Calculated properties

r2SCAN meta-GGA predicts that GaAlN2 in P3m1 has an E_pin(p-type) − E_VBM of 0.32 eV and an n-type doping limit below the CBM of -0.47 eV.